Q: What does optB88-vdW//r2SCAN+rVV10 give for tetrakis(ethylmethylamido)hafnium adsorbed on amorphous SiO2 after drying, with exposed, strained Si and a free OH coverage of 1.4 per nm² (1.45 nm² supercell) (remark: not checked against measurements; one patch of a glass that a learned potential made; the slab has a lower form)?
A: The molecular E_ads, negative for exothermic adsorption is -3.74 eV.

Q: What does r2SCAN+rVV10 give for tetrakis(dimethylamido)zirconium adsorbed on a full inhibitor layer of bis(dimethylamino)dimethylsilane (bound by SiMe2(NMe2)2 → SiC4H12N* + C2H6N*; 1.3 per nm²), less one molecule per cell, on W (110), bare (1.48 nm² supercell) (remark: not checked against measurements; its electronic state is in doubt)?
A: The molecular E_ads, negative for exothermic adsorption is -2.53 eV.

Q: What does r2SCAN+rVV10 give for bis(ethylcyclopentadienyl)ruthenium adsorbed on a full inhibitor layer of acetylacetone (enol) (bound by Hacac → C5H7O2* + ½ H2; 2.5 per nm²), less one molecule per cell, on bare Ru(0001) (1.57 nm² cell) (remark: not checked against measurements)?
A: The molecular E_ads, negative for exothermic adsorption is -1.12 eV.

Q: What does optB88-vdW//r2SCAN+rVV10 give for trimethylgallium adsorbed on a full inhibitor layer of (dimethylamino)trimethylsilane (bound by SiMe3(NMe2) + H* → SiC3H9* + C2H7N; 2.7 per nm²), less one molecule per cell, on OH-terminated amorphous Al2O3 (7.2 OH nm⁻²) (1.11 nm² supercell) (remark: not checked against measurements; one patch of a glass that a learned potential made; the slab has a lower form)?
A: The molecular E_ads, negative for exothermic adsorption is -1.33 eV.

Task: estimate the optB88-vdW//r2SCAN+rVV10 result for HfCl4 adsorbed on a full inhibitor layer of butanal (bound by butanal → C4H7O* + ½ H2; 5.6 per nm²) on clean TiN(100) (1.78 nm² supercell) (remark: not checked against measurements).
Answer: molecular E_ads, negative for exothermic adsorption -0.58 eV

Q: What does r2SCAN+rVV10 give for tricarbonyl(2,3-dimethylbutadiene)ruthenium adsorbed on a full inhibitor layer of 3-hexyne (bound by hexyne → C6H9* + ½ H2; 2.7 per nm²), less one molecule per cell, on bare Cu(111) (1.48 nm² cell) (remark: not checked against measurements)?
A: The molecular E_ads, negative for exothermic adsorption is -0.88 eV.

Task: estimate the r2SCAN+rVV10 result for MoCl5 adsorbed on a full inhibitor layer of 1,2-ethanedithiol (bound by ethanedithiol + NH2* → C2H5S2* + NH3; 3.4 per nm²) on amorphous Si3N4 with 4.3 NH2 and 4.3 NH per nm² (1.16 nm² cell) (remark: not checked against measurements; one patch of a glass that a learned potential made; the reference layer relaxed to a lower form; the slab has a lower form).
Answer: molecular E_ads, negative for exothermic adsorption -1.07 eV

Task: estimate the HSE06-D3(BJ)//r2SCAN+rVV10 result for HfI4 adsorbed on a full inhibitor layer of butylphosphonic acid (bound by BuPO3H2 + OH* → PC4H10O3* + H2O; 3.3 per nm²), less one molecule per cell, on amorphous HfO2 with 6.7 OH per nm² (1.19 nm² cell) (remark: not checked against measurements; one patch of a glass that a learned potential made).
Answer: molecular E_ads, negative for exothermic adsorption -2.03 eV

Task: estimate the HSE06-D3(BJ)//r2SCAN+rVV10 result for MoCl5 adsorbed on a full inhibitor layer of 3-hexyne (bound by hexyne + H* → C6H11*; 2.7 per nm²) on amorphous MoO3 with 4.1 OH/nm² (model of the native oxide on Mo) (1.46 nm² supercell) (remark: not checked against measurements; one patch of a glass that a learned potential made).
Answer: molecular E_ads, negative for exothermic adsorption -0.68 eV

Task: estimate the HSE06-D3(BJ)//r2SCAN+rVV10 result for tetrakis(dimethylamido)hafnium adsorbed on Si0.5Ge0.5(100)-2×1 surface with one hydrogen atom bonded to each end of every dimer (1.22 nm² supercell) (remark: not checked against measurements; one random arrangement of the alloy).
Answer: molecular E_ads, negative for exothermic adsorption -0.83 eV

Q: What does r2SCAN+rVV10 give for bis(cyclopentadienyl)dihydridomolybdenum adsorbed on a full inhibitor layer of acetylacetone (enol) (bound by Hacac → C5H7O2* + ½ H2; 3.3 per nm²), less one molecule per cell, on Mo (110), bare (1.54 nm² supercell) (remark: not checked against measurements)?
A: The molecular E_ads, negative for exothermic adsorption is -0.83 eV.

Q: What does rev-vdW-DF2//r2SCAN+rVV10 give for MoO2Cl2 adsorbed on a full inhibitor layer of acetylacetone (enol) (bound by Hacac → C5H7O2* + H*; 2.6 per nm²) on bare C54-TiSi2(001) (1.57 nm² cell) (remark: not checked against measurements; the adsorbed precursor is ionized, so this holds only at about one per cell; the slab has a lower form)?
A: The molecular E_ads, negative for exothermic adsorption is -0.77 eV.

Q: What does optB88-vdW//r2SCAN+rVV10 give for HfCl4 adsorbed on a full inhibitor layer of butanethiol (bound by BuSH + OH* → C4H9S* + H2O; 5.7 per nm²), less one molecule per cell, on OH-terminated wz-CoO(0001), 5.7 bridge-bonded OH per nm², a model for cobalt's native oxide (1.40 nm² supercell) (remark: not checked against measurements; includes a rearrangement of the surface; this method nearly closes the oxide's gap)?
A: The molecular E_ads, negative for exothermic adsorption is -0.89 eV.

Task: estimate the ωB97M-V//r2SCAN+rVV10 result for HfCl4 adsorbed on a full inhibitor layer of butylphosphonic acid (bound by BuPO3H2 + H* → PC4H10O3* + H2; 5.1 per nm²) on Si(100)-2×1:H, with a single H on every dimer atom (1.18 nm² supercell) (remark: not checked against measurements).
Answer: molecular E_ads, negative for exothermic adsorption -0.51 eV

Q: What does ωB97M-V//r2SCAN+rVV10 give for tricarbonyl(trimethylenemethane)ruthenium adsorbed on a full inhibitor layer of trimethoxy(propyl)silane (bound by Si(nPr)(OMe)3 + H* → SiC5H13O2* + CH4O; 2.3 per nm²), less one molecule per cell, on hydroxylated monoclinic ZrO2 (-111) surface with a bridging OH density of 4.5 nm⁻² (1.33 nm² supercell) (remark: not checked against measurements)?
A: The molecular E_ads, negative for exothermic adsorption is -1.20 eV.